According to r2SCAN+rVV10, one Ar atom in amorphous Si4O5N2 (at one cell's bottleneck, in a ring of 6 Si, 1 N and 5 O atoms, centred 1.97 Å from the nearest atom of the undisturbed glass, closest contact Ar to O 2.54 Å, at the transition state) (remark: a learned potential made the glass) has an argon partial charge from Bader analysis of -0.02 e, a maximum atomic displacement of the glass of 0.61 angstrom and a host strain energy of 0.85 eV.
At the HSE06 on r2SCAN geometries level, an In atom (with a share of the trapped electrons; neighbours O at 2.12 and 2.19 Å; nearest metal In at 3.39 Å; 3.6 Å from the defect) at interstitial H (charge -1; as a hydroxyl; nearest metals Zn at 2.5 Å, In at 2.7 Å, In at 2.7 Å, Ga at 2.9 Å and Ga at 3.6 Å) in low-density amorphous structure of InGaZnO₄ at 4.75 grams per cubic centimetre (remark: such values missed their lab check, which had only other elements; a learned potential made the glass; it may ionize in a larger cell; metals trap two of the electrons, and in HSE06 such forms are almost never as stable as charge +1) shows a ¹¹⁵In quadrupolar coupling constant C_Q of 448 MHz and a ηQ of 0.67.